DFT results

NbGe2 (I4/mmm), spin polarization neglected by r²SCAN => calculated band gap 0.00 eV [measured: NbGe2 (phase not stated): band gap = 0 eV (metallic, no gap)]
ordered V3Ni2Ge0.25Si0.75 (R-3m) by r²SCAN => calculated band gap 0.00 eV
MoNi14Si (Pmmm) by r²SCAN => calculated band gap 0.00 eV
KCu6O8 (P4_2/nmc) by r²SCAN => calculated band gap 0.00 eV
NaPb12WS14 (R-3) by HSE => calculated band gap 0.61 eV
VSbO5 (P2_1/m) by HSE => calculated band gap 3.73 eV
Li2Nb4O11 (C2/c) by HSE => calculated band gap 4.13 eV
Al8Si3C9 (R-3) by HSE => calculated band gap 1.83 eV
La3ThW6O24 (P1) by HSE => calculated band gap 2.19 eV
K2TiN2 (Ibam) by GW (G₀W₀@r2SCAN) => calculated band gap 3.35 eV
Ta2VSe2S4 (Cm) by HSE => calculated band gap 1.02 eV
Co2Pt7 (P6_3/mcm) by r²SCAN => calculated band gap 0.00 eV